First-principles data

Ga12Al6Ge (R-3) was studied in DFT (r2SCAN), where its mean Bader basin volume (Ga) equals 21.0 Å³, its mean Bader basin volume (Al) equals 13.8 Å³ and its mean Bader basin volume (Ge) equals 22.5 Å³.
Mg3InGa8 (P3m1) was studied in DFT (r2SCAN), where its mean Bader basin volume (Mg) equals 8.4 Å³, its mean Bader basin volume (In) equals 24.9 Å³ and its mean Bader basin volume (Ga) equals 22.4 Å³.
Li3TlTh2Te6 (C2/m) was studied in r2SCAN+rVV10, where its mean Bader basin volume (Li) equals 4.5 Å³, its mean Bader basin volume (Tl) equals 29.9 Å³, its mean Bader basin volume (Th) equals 24.2 Å³ and its mean Bader basin volume (Te) equals 47.3 Å³.
TlGdP2S6 (P2_1) was studied in r2SCAN+rVV10, where its mean Bader basin volume (Tl) equals 28.9 Å³, its mean Bader basin volume (Gd) equals 16.8 Å³, its mean Bader basin volume (P) equals 10.7 Å³ and its mean Bader basin volume (S) equals 27.7 Å³.
Rb2PdBr3Cl (Amm2) was studied in r2SCAN+rVV10, where its mean Bader basin volume (Rb) equals 27.4 Å³, its mean Bader basin volume (Pd) equals 23.7 Å³, its mean Bader basin volume (Br) equals 37.9 Å³ and its mean Bader basin volume (Cl) equals 31.8 Å³.
Within DFT (r2SCAN), 1T-LiTiS2 is found to have a mean Bader basin volume (Li) of 3.5 Å³, a mean Bader basin volume (Ti) of 9.4 Å³ and a mean Bader basin volume (S) of 25.8 Å³.
Ni3Bi4 (C2/m) was studied in DFT (r2SCAN), where its mean Bader basin volume (Ni) equals 14.3 Å³ and its mean Bader basin volume (Bi) equals 27.0 Å³.
V15Mo (Cmmm) was studied in DFT (r2SCAN), where its mean Bader basin volume (V) equals 13.2 Å³ and its mean Bader basin volume (Mo) equals 19.3 Å³.
Bi4SiTe7 (P-3m1) was studied in r2SCAN+rVV10, where its mean Bader basin volume (Bi) equals 27.1 Å³, its mean Bader basin volume (Si) equals 19.4 Å³ and its mean Bader basin volume (Te) equals 38.5 Å³.
Within r2SCAN+U, SrCo3(PO4)3 (Imma) is found to have a mean Bader basin volume (Sr) of 17.8 Å³, a mean Bader basin volume (Co) of 8.7 Å³, a mean Bader basin volume (P) of 2.8 Å³ and a mean Bader basin volume (O) of 14.2 Å³.
Within DFT (r2SCAN), Ti5C4N (R-3m) is found to have a mean Bader basin volume (Ti) of 7.7 Å³, a mean Bader basin volume (C) of 12.4 Å³ and a mean Bader basin volume (N) of 11.8 Å³.
SrLaPdAg (Amm2) was studied in DFT (r2SCAN), where its mean Bader basin volume (Sr) equals 20.8 Å³, its mean Bader basin volume (La) equals 26.4 Å³, its mean Bader basin volume (Pd) equals 32.5 Å³ and its mean Bader basin volume (Ag) equals 32.7 Å³.
Within DFT (r2SCAN), Sc3PtC (Imma) is found to have a mean Bader basin volume (Sc) of 11.0 Å³, a mean Bader basin volume (Pt) of 36.4 Å³ and a mean Bader basin volume (C) of 17.5 Å³.
Within DFT (r2SCAN), Na2PbO3 (C2/m) is found to have a mean Bader basin volume (Na) of 8.1 Å³, a mean Bader basin volume (Pb) of 14.2 Å³ and a mean Bader basin volume (O) of 15.9 Å³.
Within DFT (r2SCAN), YMg2Rh2 (P4/mbm) is found to have a mean Bader basin volume (Y) of 17.0 Å³, a mean Bader basin volume (Mg) of 5.8 Å³ and a mean Bader basin volume (Rh) of 30.5 Å³.
Ba2Ir3PdSn4 (P-4m2) was studied in DFT (r2SCAN), where its mean Bader basin volume (Ba) equals 24.8 Å³, its mean Bader basin volume (Ir) equals 27.1 Å³, its mean Bader basin volume (Pd) equals 21.7 Å³ and its mean Bader basin volume (Sn) equals 21.0 Å³.
Within r2SCAN+U, NiCoP4O12 (C2/c) is found to have a mean Bader basin volume (Ni) of 8.7 Å³, a mean Bader basin volume (Co) of 9.3 Å³, a mean Bader basin volume (P) of 2.8 Å³ and a mean Bader basin volume (O) of 15.1 Å³.
Within DFT (r2SCAN), ordered Sr0.5Ca0.5SnO3 (Pmn2_1) is found to have a mean Bader basin volume (Sr) of 15.5 Å³, a mean Bader basin volume (Ca) of 11.9 Å³, a mean Bader basin volume (Sn) of 9.7 Å³ and a mean Bader basin volume (O) of 13.6 Å³.
CaAsP2 (P-1) was studied in DFT (r2SCAN), where its mean Bader basin volume (Ca) equals 14.1 Å³, its mean Bader basin volume (As) equals 26.6 Å³ and its mean Bader basin volume (P) equals 22.3 Å³.
Within r2SCAN+rVV10, Co2TaTe2 (Pnma) is found to have a mean Bader basin volume (Co) of 12.5 Å³, a mean Bader basin volume (Ta) of 13.7 Å³ and a mean Bader basin volume (Te) of 30.1 Å³.
Within r2SCAN+rVV10, ordered ZnTe0.5Se0.5 (R3m) is found to have a mean Bader basin volume (Zn) of 15.7 Å³, a mean Bader basin volume (Te) of 37.5 Å³ and a mean Bader basin volume (Se) of 32.1 Å³.
Within r2SCAN+U+rVV10, Tl2NiCl8 (C2/m) is found to have a mean Bader basin volume (Tl) of 17.9 Å³, a mean Bader basin volume (Ni) of 10.1 Å³ and a mean Bader basin volume (Cl) of 29.2 Å³.
YVFe11 (Imm2) was studied in DFT (r2SCAN), where its mean Bader basin volume (Y) equals 14.3 Å³, its mean Bader basin volume (V) equals 11.3 Å³ and its mean Bader basin volume (Fe) equals 13.4 Å³.
Within DFT (r2SCAN), La2TiRh3P4 (P-4m2) is found to have a mean Bader basin volume (La) of 20.2 Å³, a mean Bader basin volume (Ti) of 11.0 Å³, a mean Bader basin volume (Rh) of 17.7 Å³ and a mean Bader basin volume (P) of 17.6 Å³.